r2SCAN+rVV10 run on tetragonal CsRhIrSb2 in I-4m2, 193Ir Mössbauer spectroscopy finished: iridium quadrupole splitting Δ = 1.65 mm/s, Vzz at the Ir nucleus = 10.7 ×10²¹ V/m², (Vxx − Vyy)/Vzz at the Ir site = 0.00
r2SCAN+SOC run on tetragonal MnCo5Al4 in P4/mmm finished: magnetocrystalline anisotropy energy per unit volume = -0.13 MJ/m³, E_MAE = -0.031 meV per magnetic atom